Task: estimate the rev-vdW-DF2 result for gaseous Al2(C12H18N2O2)(Me)4 (C12H18N2O2 has SMILES CC([O-])=CC(C)=NCCN=C(C)C=C(C)[O-]) (from the crystal with space group P-1, 1 formula unit per primitive cell).
Answer: lowest harmonic wavenumber 10 cm-1

Task: estimate the ωB97M-V//ωB97X-D3(BJ) result for the gas-phase dissociative ionization e⁻ + AlCl2(hmds) → AlCl2 + hmds⁺ (rearranged) + 2 e⁻ (hmds: bis(trimethylsilyl)amido) (remark: not checked against measurements).
Answer: thermochemical threshold energy at 0 K 10.51 eV

Q: What does HSE06 on r2SCAN+rVV10 geometries give for tetragonal (P42/nmc) HfO2 with Ba on 3.12% of the cation sites and Nb on 6.25% of the cation sites (stress-free, one quasi-random Hf29Nb2BaO64 cell) (remark: not checked against measurements; the tetragonal cell is distorted, and is tetragonal only on average)?
A: The highest filled level relative to the polar Pca21 phase's (aligned at the anions) is -0.34 eV and the lowest empty level relative to the polar Pca21 phase's (aligned at the anions) is 0.22 eV.

Task: estimate the transition-state theory with Eckart tunneling on r2SCAN-D4//ωB97X-D3(BJ) result for the gas-phase reaction HfCp2Cl2 + cyclo[OSiH2OSiH2] → Hf(OSiH2OSiH2(cyclo[CHCHCHCHCH]))CpCl2 (second reactant: a molecular model of a siloxane ring of two Si; surface modeled: silica) (remark: not checked against measurements).
Answer: log10 of the rate constant in cm³ molecule⁻¹ s⁻¹ (100 °C, high-pressure limit) -22.6, log10 of the rate constant in cm³ molecule⁻¹ s⁻¹ (200 °C, high-pressure limit) -21.1, log10 of the rate constant in cm³ molecule⁻¹ s⁻¹ (300 °C, high-pressure limit) -20.0 and log10 of the rate constant in cm³ molecule⁻¹ s⁻¹ (400 °C, high-pressure limit) -19.2

Q: What does r2SCAN+rVV10//rev-vdW-DF2 give for SiH2Cl adsorbed on Si-terminated NiSi2(111) precovered with 1.7 PF3 per nm² (1.15 nm² cell) (remark: the same calculation in rev-vdW-DF2 missed its lab check on clean surfaces; an adsorbed state may be short-lived)?
A: The formation energy (against SiH4(g), HCl(g) and H2(g)) is -1.72 eV and the change in adsorption energy from the clean surface (positive if weaker) is -0.08 eV.

Q: What does HSE06 give for a near-interface H_i at the GaN(1-100)/SiO<sub>2</sub> interface (4.6 Å into the amorphous SiO2 from interface 1, bonded to 1 O at charge +1, bonded to 1 Si at charge -1) (remark: one site in one model; shallow levels aren't counted; its depth differs with its charge)?
A: The stable charge across the gap of GaN is 1 e.

Q: What does HSE06 ΔSCF on r2SCAN+rVV10 geometries give for an N atom (bonded to 3 C, and to Zn of the surface) of intact adsorbed (3-dimethylaminopropyl)dimethylindium on a-InGaZnO<sub>4</sub> (6.9 OH/nm²) (coverage 0.86 per nm²) (remark: not checked against measurements; one small patch, and a learned potential made the glass; the surface is metastable, as it has a lower form; partly dissociated, with a bond stretched by over 18%; a bond of the surface opens)?
A: The core-level N 1s binding-energy shift (relative to N bonded to 3 C and In in gaseous InMe2(dmp)) is -0.61 eV.

Q: What does PBEsol with a finer k-mesh on r2SCAN+rVV10 geometries give for a T-phase (P4mm) PbTiO<sub>3</sub> (001) layer between two grounded Pt (001) contacts (17 cation planes thick, ending in TiO2, fcc Pt strained to fit the film, abrupt single-domain model, with Al in place of all the outermost cations at its top interface, polarized toward the top interface) (remark: the same calculation in HSE06 missed its lab check; carriers spilled into the film in r2SCAN+rVV10, so barriers and fields reflect a pinned band edge, not the interface)?
A: The electron barrier (interface that the polarization points away from) is 0.64 eV, the electron barrier (interface that the polarization points toward) is -0.08 eV, the hole barrier (interface that the polarization points away from) is 1.03 eV and the hole barrier (interface that the polarization points toward) is 1.75 eV.

Task: estimate the HSE06 ΔSCF on r2SCAN geometries result for an In atom (neighbours O at 2.03, 2.15, 2.16, 2.18, 2.32 and 2.34 Å; nearest metal Ga at 2.97 Å; 2.87 Å from the defect) at interstitial H (charge +1; as a hydroxyl; nearest metals Ga at 2.2 Å, Zn at 2.4 Å, Ga at 2.7 Å, In at 2.8 Å and In at 2.9 Å) in In-Ga-Zn oxide (amorphous, 1:4:1 metal atomic ratio) (remark: not checked against measurements; a learned potential made the glass; without the cell's charged background, about 0.2 eV higher per unit of positive charge).
Answer: core-level In 3d binding-energy shift (relative to its element's mean in the defect-free film) -0.01 eV

Q: What does r2SCAN on HSE06 geometries give for Hf on Ga's site next to Li on Ga's site in beta-Ga2O3 in C2/m (charge +1, spin 1, on the Ga site with 4 O at a mean 1.84 Å and the Ga site with 6 O at a mean 2.00 Å, about C1 symmetry, nucleus: O with 1 Li at 1.94 Å and 2 Ga at 2.01 to 2.02 Å, with the most spin) (remark: in a test radical the isotropic part was over 25% off the all-electron value)?
A: The isotropic ¹⁷O hyperfine coupling a is -49.8 MHz and the axial ¹⁷O hyperfine coupling b (A∥ = a + 2b) is -62.8 MHz.

Q: What does r²SCAN give for V_O near the m-ZrO<sub>2</sub>(001)/a-SiO<sub>2</sub> interface (6.2 Å into the amorphous SiO2 from interface 2, at a site bonded to 2 Si) (remark: one site in one model; shallow levels aren't counted; includes a wider rearrangement of the stack)?
A: The stable charge with the Fermi level at the VBM of monoclinic ZrO2 is 2 e and the stable charge with the Fermi level at the CBM of monoclinic ZrO2 is 0.00 e.

Task: estimate the PBEsol on HSE06 geometries result for the (O<sub>N</sub>–Zr<sub>Al</sub>) defect complex in wurtzite aluminum nitride in P6<sub>3</sub>mc (charge 0, spin 1, about Cs symmetry, nucleus: Al with 4 N at 1.84 to 1.90 Å, 3.26 Å from the atom with the most spin, mean of 2 alike) (remark: the ground state is unsure).
Answer: net spin on the atom (in its Voronoi cell) 0.015 electrons

Q: What does HSE06 give for B on Si's site with added H near the interface of pseudomorphic Si0.75Ge0.25 on Si(001) (3.4 Å into the Si from interface 1) (remark: one site in one model; the passivant doesn't stay bonded at the defect)?
A: The net spin moment (charge state -2) is 0.00 μB.

Task: estimate the r²SCAN result for Al at the coincidence interface of Ru(0001) with Ti(0001) (one solute atom per 1.01 nm², matched at 16:13 surface cells, rotated by 13.9°, Ti strained by 2.2% and 2.2%) (remark: this method missed its lab check; an idealized interface, with no sites tried inside the Ti; the conductor would break within itself first).
Answer: Rice-Wang change in the work of separation per solute atom (negative if embrittling) (solute on the Ru fracture surface) -0.73 eV and change in the work of separation per area (solute on the Ru fracture surface) -0.12 J/m²

Task: estimate the HSE06 on r2SCAN geometries result for an O atom (bonded to 1 Ga and 2 Zn; 2.42 Å from the defect) at an O vacancy (charge +2; the missing O was bonded to 2 Ga and 1 Zn; nearest metals Zn at 1.8 Å, Ga at 2.0 Å, Ga at 2.4 Å, Ga at 3.0 Å and Zn at 3.2 Å) in amorphous Ga-Zn-O with Ga:Zn = 1:1 (remark: such values missed their lab check; a learned potential made the glass).
Answer: quadrupole coupling C_Q of ¹⁷O 5.22 MHz

Q: What does optB88-vdW//rev-vdW-DF2 give for CH<sub>3</sub>NH* → CH<sub>3</sub>* + NH* on Al/Ru-terminated RuAl(110) (remark: the same calculation in rev-vdW-DF2 missed its lab check)?
A: The activation barrier from the adsorbed reactant is 1.34 eV.

Task: estimate the HSE06 result for a C vacancy near the interface of nitrided SiO2 on the polar faces of 4H-SiC (3.2 Å into the 4H-SiC from interface 2, the C face, (000-1), of 4H-SiC against nitrided SiO2, at a site bonded to 4 Si) (remark: one site in one model; includes a wider rearrangement of the stack; the carrier is trapped on other atoms nearby; involves a charge that breaks a bond of the interface's own; this method missed its lab check).
Answer: vertical level above valence band of 4H-SiC (charge 0 to -1) 3.04 eV, relaxation energy after the vertical transition (charge 0 to -1) 0.56 eV, vertical level above valence band of 4H-SiC (charge -1 to 0) 1.90 eV, relaxation energy after the vertical transition (charge -1 to 0) 0.58 eV and mass-weighted displacement ΔQ between the charge states (0/-1) 1.9 amu^½ Å

Q: What does PBEsol give for intragranular diffusion of Hf in bulk Cu (remark: the same calculation in r2SCAN missed its lab check)?
A: The energy of the substitutional Hf above the most stable state of Hf there is 0.00 eV and the energy of the pair of substitutional Hf and a vacancy on Cu sites above the most stable state of Hf there is 1.04 eV.

Task: estimate the rev-vdW-DF2 result for Al(N(CH3)2)(Me-amd) adsorbed on Al/Cu-terminated θ-CuAl2(101) (Me-amd: N,N'-dimethylacetamidinate) (remark: this method missed its lab check).
Answer: formation energy (against Al(s), CH4(g), NH3(g) and H2(g)) 3.31 eV

Task: estimate the r2SCAN on HSE06 geometries result for Cd<sub>Sn</sub> in rutile tin dioxide (charge +1, spin 3/2, about C1 symmetry, nucleus: Sn with 6 O at 2.01 to 2.11 Å, 2.11 Å from the atom with the most spin, mean of 2 alike).
Answer: net spin on the atom (in its Voronoi cell) -0.007 electrons

Task: estimate the r²SCAN result for wurtzite AlN with Mg and Zr substituting for 25% and 25% of all cations, respectively, and occupying entire [0001] cation columns (stress-free, Al24Mg12Zr12N48 cell, lowest unconstrained path found for polarization reversal in 48 formula units) (remark: not checked against measurements).
Answer: switching barrier 50.2 meV per formula unit

Task: estimate the DD-PBE0 on HSE06 geometries result for the (Al<sub>Hf</sub>–Li<sub>i</sub>) defect complex in monoclinic hafnium oxide (charge +1, spin 1/2, about C1 symmetry, nucleus: O with 1 Al at 1.90 Å, 1 Li at 2.08 Å and 2 Hf at 2.08 to 2.17 Å, 2.63 Å from the atom with the most spin).
Answer: isotropic ¹⁷O hyperfine coupling a -2.35 MHz, axial ¹⁷O hyperfine coupling b (A∥ = a + 2b) -2.66 MHz, quadrupole coupling eQVzz/h of ¹⁷O 1.49 MHz and net spin on the atom (in its Voronoi cell) 0.014 electrons

Task: estimate the LDA result for monoclinic P21/c Hf<sub>0.25</sub>Zr<sub>0.75</sub>O<sub>2</sub> doped with 3.12% Ti on the cation sites (stress-free, one quasi-random Zr24Hf7TiO64 cell) (remark: not checked against measurements).
Answer: energy relative to the polar Pca21 phase -43.0 meV per formula unit

Q: What does optB88-vdW//rev-vdW-DF2 give for the reaction Ir(hfac)(CO)2(g) + 7 H2O(g) → Ir(s) + CF3CHO(g) + 5 CO2(g) + 11/2 H2(g) + 3 HF(g) (hfac: hexafluoroacetylacetonate) (remark: this method missed its lab check, putting depositions too far uphill)?
A: The electronic reaction energy is 0.43 eV, the reaction free energy with each gas at 1 bar (200 °C) is -4.61 eV, the reaction free energy with each gas at 1 bar (300 °C) is -5.41 eV and the reaction free energy with each gas at 1 bar (400 °C) is -6.24 eV.

Q: What does RPBE on r2SCAN geometries give for Zn diffusion via vacancies in MoC (molybdenum monocarbide) in P-6m2 (on Mo's site, paired with a vacancy of Mo, rich limits set by the pure elements or spontaneous vacancies, ignoring other compounds) (remark: the same calculation in r2SCAN missed its lab check; diffusion in real samples may be far faster)?
A: The activation energy of diffusion with equilibrium vacancies (Mo-rich) is 7.74 eV and the activation energy of diffusion with equilibrium vacancies (C-rich) is 7.37 eV.

Q: What does r2SCAN+rVV10 with HSE06 band edges give for Ar<sub>i</sub> in B3 aluminum antimonide (remark: a lower state may be missing)?
A: The only stable charge is 0.00 e.

Q: What does HSE06-D3(BJ)//r2SCAN+rVV10 give for a neutral S atom on Si's site in clean Si(001)-2×1, strained by −3.0% in its plane (2.22 nm² cell) (remark: r2SCAN+rVV10 missed its lab check; its electronic state is in doubt; may include the trapping of the dopant's carrier)?
A: The segregation energy from the ninth atomic layer to the top atomic layer (negative if favourable) is -3.49 eV, the segregation energy from the ninth atomic layer to the second atomic layer (negative if favourable) is -1.62 eV, the segregation energy from the ninth atomic layer to the third atomic layer (between the dimer rows) (negative if favourable) is -0.37 eV, the segregation energy from the ninth atomic layer to the third atomic layer (under a dimer row) (negative if favourable) is -1.53 eV, the segregation energy from the ninth atomic layer to the fourth atomic layer (between the dimer rows) (negative if favourable) is -0.23 eV and the segregation energy from the ninth atomic layer to the sixth atomic layer (negative if favourable) is -0.14 eV.

Q: What does r2SCAN+rVV10 give for the band of the bend of SiH bonded to three Si (4 modes per cell) at the reacting site after the step B2H6(g) → BH3* + BH3(g) (at two neighbouring top atoms (bare Si and bare Si)) on H/Si(111) (H-capped everywhere but the reacting site) (1.2 nm² cell) (remark: the product may have lower forms)?
A: The harmonic wavenumber of the band's lowest mode is 614 cm-1 and the harmonic wavenumber of the band's highest mode is 628 cm-1.

Q: What does harmonic transition-state theory on r2SCAN+rVV10//rev-vdW-DF2 give for NH<sub>3</sub>* → NH<sub>2</sub>* + H* on acac-precovered Rh(211) (1.7 acac/nm²) (1.78 nm² cell, acac: acetylacetonate) (remark: the same calculation in rev-vdW-DF2 missed its lab check on clean surfaces' barriers; the slab's lower magnetic state isn't used)?
A: The log10 of the forward rate constant in s⁻¹ (200 °C) is 2.7, the log10 of the forward rate constant in s⁻¹ (300 °C) is 4.5, the log10 of the forward rate constant in s⁻¹ (400 °C) is 5.8 and the log10 of the backward rate constant in s⁻¹ (300 °C, per site at unit coverages) is 1.6.

Task: estimate the PBEsol (partly with r2SCAN force constants) + T-matrix and Boltzmann transport result for Si<sub>In</sub> in wurtzite indium nitride (charge +1, no free-carrier scattering, 1e20 defects/cm³, averaged over directions) (remark: the same calculation in r2SCAN missed its lab check on dopants that give free carriers; the defect's scattering is probably a little low; the host's gap nearly or wholly closes in this functional).
Answer: lattice thermal conductivity at 300 K (with only the defect's force-constant change) 68.9 W/(m K)

Q: What does harmonic transition-state theory on optB88-vdW//rev-vdW-DF2 give for the reaction SiI3OCH3* → CH3O* + SiI3* on Si-terminated ZrSi2(021) (axes c < a < b) (remark: the same calculation in rev-vdW-DF2 missed its lab check on barriers; the path may rise further; only an estimate, as no saddle converged; further bonds break past the saddle)?
A: The log10 of the forward rate constant in s⁻¹ (200 °C) is 10.3, the log10 of the forward rate constant in s⁻¹ (300 °C) is 10.6, the log10 of the forward rate constant in s⁻¹ (400 °C) is 10.9, the log10 of the backward rate constant in s⁻¹ (300 °C, per site at unit coverages) is -1.4 and the log10 of the reaction probability per collision from the gas (300 °C) is -0.1.

Task: estimate the DD-r2SCAN result for the (F<sub>O</sub>–Y<sub>Hf</sub>) defect complex in HfZrO<sub>4</sub> (HZO) in Pc (an ordered alloy, in its lowest form at each charge) (remark: not checked against measurements).
Answer: lowest principal value of the elastic dipole (positive if it expands the crystal) (charge 0) 6.8 eV, middle principal value of the elastic dipole (positive if it expands the crystal) (charge 0) 8.9 eV and highest principal value of the elastic dipole (positive if it expands the crystal) (charge 0) 13.0 eV